{"formula": "low-density amorphous InGaZnO4 (5.24 g/cm³)", "case": "O atom (bonded to 2 In and 1 Ga at 1.82 to 2.09 Å), melt-quench model no. 8, without defects", "xc": "HSE06 on r2SCAN geometries", "remark": "such values missed their lab check; a learned potential made the glass", "electric quadrupole coupling constant C_Q of the O-17 nucleus [MHz]": 5.99}